DFT results

[mBEEF] monoclinic boron disulfide in P21/c, No. 14, C at the B position (C_B) (site 2 of 2), site fraction 1/8: net spin moment of the cell = 0.998 μB, largest spin moment on one atom = 0.349 μB
[r2SCAN meta-GGA] trigonal BaRhSbO6 in P312, No. 149, Pd at the Rh position (Pd_Rh), site fraction 1/6: net spin moment of the cell = 11 μB, largest spin moment on one atom = 1.091 μB
[r2SCAN meta-GGA] Ta2O5 in Cmmm, Sc substituting for Ta, 1 in 12: net spin moment of the cell = 1.925 μB, largest spin moment on one atom = 0.465 μB
[r2SCAN meta-GGA] cubic Ba2ZrTiO6 in Fm-3m, No. 225, In at the Ti position (In_Ti), site fraction 1/4 (remark: doubtful): net spin moment of the cell = 0.337 μB, largest spin moment on one atom = 0.028 μB
[DFT-LDA] trigonal ZrSn4Se10 in P-3m1, No. 164, neutral Sn vacancy (V_Sn) (site 2 of 2), supercell of 45 atoms (remark: doubtful: the cell's symmetry or starting geometry may have kept it from a lower structure): net spin moment of the cell = 0.223 μB, largest spin moment on one atom = 0.046 μB
[r2SCAN meta-GGA] tetragonal Zr3GeO8 in I-42m, No. 121, Cd at the Ge position (Cd_Ge), site fraction 1/4: net spin moment of the cell = 2 μB, largest spin moment on one atom = 0.261 μB
[r2SCAN+rVV10] Rb2KMnF6 in I4/m, neutral Rb vacancy, 30-atom cell: net spin moment of the cell = 11 μB, largest spin moment on one atom = 3.433 μB
[DFT (PBEsol)] Sr2AsI in R-3m, Bi substituting for Sr, 1 in 14 (remark: doubtful: the moment doesn't fit the electron count, so bands are partly filled on this k-mesh): net spin moment of the cell = 0.836 μB, largest spin moment on one atom = 0.102 μB
[DFT (PBEsol)] trigonal niobium digermanide in P3212, No. 153, Mn at the Nb position (Mn_Nb), site fraction 1/9 (remark: doubtful): net spin moment of the cell = 1.924 μB
[DFT (PBEsol)] tetragonal Sc3Co2Ga in P4/mmm, No. 123, Mn at the Co position (Mn_Co), site fraction 1/8 (remark: doubtful): net spin moment of the cell = 1.516 μB
[DFT (PBEsol)] orthorhombic InGa2N3 in Pmn21, No. 31, Pb at the In position (Pb_In), site fraction 1/4 (remark: doubtful): net spin moment of the cell = 0.122 μB, largest spin moment on one atom = 0.025 μB
[rMS-RPBEl] orthorhombic indium orthoarsenate in Cmcm, No. 63, neutral In vacancy (V_In), supercell of 36 atoms: net spin moment of the cell = 3 μB, largest spin moment on one atom = 0.643 μB